When CuAlAsBr (I212121) (+1.6% biaxial strain in the (001) plane) is calculated with PBE0, the calculated band gap Eg is 2.80 eV.
When Li2BiNbO6 (R-3) (+1% biaxial strain in the (0001) plane, other dimensions held) is calculated with HSE06@PBE, the calculated band gap Eg is 2.57 eV.